| Formula | Space group | Case | Theory | Remark | Result |
|---|---|---|---|---|---|
| Cu₂MgSiTe₄ | I4̄2m | holmium incorporated on the copper sublattice | r2SCAN+rVV10 with HSE06 band edges | further charges may be stable; 4f levels left out | charge-state transition level (2+/+) referenced to the VBM 0.69 eV; charge-state transition level (2+/+) under the CBM 0.88 eV; charge-state transition level (+/0) referenced to the VBM 0.87 eV; charge-state transition level (+/0) under the CBM 0.69 eV |
| Ba2ZnO3 | C2/c | Eu on Ba's site, site 8f at 0.24 0.1 0.93 | HSE06 | - | charge-state transition level (+/0) referenced to the VBM 2.45 eV; charge-state transition level (+/0) under the CBM 1.96 eV |
| BiVO4 | #60 | interstitial vanadium | HSE06 | further charges may be stable | charge-state transition level (5+/4+) referenced to the VBM 1.07 eV; charge-state transition level (5+/4+) under the CBM 2.66 eV; charge-state transition level (4+/3+) referenced to the VBM 1.83 eV; charge-state transition level (4+/3+) under the CBM 1.90 eV; charge-state transition level (3+/+) referenced to the VBM 2.56 eV; charge-state transition level (3+/+) under the CBM 1.17 eV |
| Ba2InSbSe5 | #36 | antimony on the indium site (Sb_In) | HSE06 | further charges may be stable; By its imaginary polar vibration the perfect crystal would distort at 0 K, and these numbers are for the undistorted form | charge-state transition level (2+/+) referenced to the VBM 0.47 eV; charge-state transition level (2+/+) under the CBM 1.01 eV; charge-state transition level (+/0) referenced to the VBM 0.53 eV; charge-state transition level (+/0) under the CBM 0.95 eV |